DFT results

HSE06 predicts that a v_N-Ti_Si pair in beta-trisilicon tetranitride has a binding energy E_b (p-type limit, E_F = E_v, energy released on pairing) of 0.53 eV, a binding energy E_b (E_F = E_v + E_g/2, energy released on pairing) of 2.03 eV, a binding energy E_b (n-type limit, E_F = E_c, energy released on pairing) of 0.56 eV and a binding energy E_b (neutral pair from neutral constituents, energy released on pairing) of 1.98 eV.
r²SCAN predicts that the (100) face of Ba2V2O7 (barium divanadate) (space group P-1, #2) (terminated by a half-occupied layer of O over O) has an O surface-atom displacement along the outward normal, referenced to the slab center of -0.08 Å.
r2SCAN+rVV10 with HSE06 band edges gives a v_Li center in InLiK2As2 (space group Cmce, #64) (at the chemical potential limit most favorable to the defect) a formation energy with the Fermi level at midgap of 0.43 eV.
r²SCAN gives the (100) face of RuCo (space group Pmma, #51) (terminated by RuCo over RuCo) a local magnetic moment of the topmost Co atoms of 1.87 μB and a local magnetic moment of the topmost Ru atoms of 0.47 μB.
r²SCAN gives the (101) face of BeMgSe2 (space group I-42d, #122) (terminated by a half-occupied layer of Se over Mg) a surface energy per unit area of 0.7 J/m^2.
r²SCAN predicts that the (110) surface of Y3AsO6 (space group Cmc21) (ending in O over As, from the bulk band edges) has a CBM depth below vacuum of 1.4 eV.
r2SCAN with HSE06 band edges gives a v_O center in MgSr2BaSi2O8 (space group P-3m1, #164) (6i site, fractional coordinates 0.18, 0.82, 0.68, growth regime where this defect forms most readily) (remark: further charges may be stable) a formation energy with the Fermi level at midgap of 1.18 eV.
HSE06 gives the (001) face of Sr2P6O17 (space group P2_1, #4) (terminated by O over PO3 (out of PO4), a half-occupied layer of P, O (out of PO4) and Sr, from the bulk band edges) an E_vac − E_VBM of 8.8 eV.
HSE06 predicts that a Fe_Mg center in MgCu2SiTe4 (space group I-42m, #121) has an acceptor ionization energy (0/1-) of 1.49 eV and a (0/1-) acceptor level below the conduction band of 0.07 eV.
r2SCAN+rVV10 with HSE06 band edges predicts that S vacancy in 2H-SnS2 (space group P-3m1) (remark: further charges may be stable) has a zero-phonon line for hole capture in charge state 0 of 1.51 eV, a relaxation energy E_rel (hole capture, initial charge 0) of 0.64 eV, a ⟨ħω⟩ (h⁺ capture, initial q = 0) of 21 meV, a classical hole capture barrier (q = 0) of 0.30 eV, a vertical emission energy for radiative hole capture by the 0 state of 0.87 eV and a luminescence band width at room temperature for capture of a hole by the defect with charge 0 of 0.44 eV.
r²SCAN gives the (001) face of IrSr2N2 (space group I4/mmm, #139) (terminated by SrN over Ir) a surface energy per unit area of 0.8 J/m^2.
r2SCAN+rVV10 gives the (001) face of WBa4N4Cl2 (space group P2_1/m, #11) (terminated by Ba over Cl, from the bulk band edges) an E_vac − E_VBM of 3.0 eV.
r²SCAN gives a neutral Sr vacancy in SrBi6V4O20 (space group P-1) (Sr-rich) a change in total magnetic moment of 0.0 μB.
HSE06 predicts that the (11-1) face of CuLaTeSe (space group P2_1/c, #14) (terminated by Te over Cu, from the bulk band edges) has an E_vac − E_VBM of 5.1 eV.
HSE06 predicts that Sn on Cu's site in Cu2BeSnSe4 (space group I-4) (site 2c at 0 0.5 0.25) (remark: further charges may be stable) has a (3+/2+) triple donor level above the valence band of 0.08 eV, a (3+/2+) triple donor level below the conduction band of 1.11 eV, a (2+/1+) double donor level above the valence band of 0.27 eV, a (2+/1+) double donor level below the conduction band of 0.92 eV, a (1+/0) donor level above the valence band of 1.19 eV and a donor ionization energy (1+/0) of 0.01 eV.
r2SCAN with HSE06 band edges predicts that a Sn_Bi center in Bi3LuO6 (space group R-3, #148) has a (1+/1-) transition level above the valence band of 2.38 eV and a (1+/1-) transition level below the conduction band of 1.07 eV.
r²SCAN gives a random alloy of Ge0.619Ti0.381O2 (space group P42/mnm) a V/N of 10 A^3/atom.
r²SCAN predicts that the (100) face of CaO2 (calcium dioxide) (space group Pna2_1, #33) (terminated by O over Ca) has a surface energy per unit area of 1.3 J/m^2.
r²SCAN predicts that the (110) surface of Sr3Ru4Ga4 (space group I-43m) (ending in Ga over 2 Sr and, on the other side, ending in Ru over SrRu2Ga2) has an average surface formation energy of 1.25 J/m^2 and an average tensile surface stress (τ_11 + τ_22)/2 of 1.0 N/m.
r2SCAN with HSE06 band edges gives Li vacancy in Li3SbO4 (space group P2/c) (site 2f at 0.5 0.89 0.25, in the growth that favours it most) (remark: further charges may be stable) a formation energy with the Fermi level at midgap of 0.98 eV.
r2SCAN+U predicts that a random solid solution of MoxGe1−xO2 (x = 0.75) (space group P4_2/mnm, #136) has a formation energy of -2.0 eV/atom.
r2SCAN with HSE06 band edges gives a v_S center in MgAg2GeS4 (space group I-4, #82) (at the chemical potential limit most favorable to the defect) (remark: further charges may be stable) a formation energy with the Fermi level at midgap of 1.83 eV.
r²SCAN gives an isolated As solute atom in CuZrSiP (space group P4/nmm, #129) (remark: it replaces P) an enthalpy of dissolution per solute atom at saturation of 0.25 eV and a volume difference relative to the pure host of 3.8 Å³ per solute atom.
r2SCAN with HSE06 band edges predicts that a P_Si center in HfNa2Si2O7 (space group P-1, #2) (2i site, fractional coordinates 0.19, 0.56, 0.66, growth regime where this defect forms most readily) has a formation energy at the VBM for charge state +1 of -3.48 eV and a formation energy at the VBM for charge state -1 of 6.34 eV.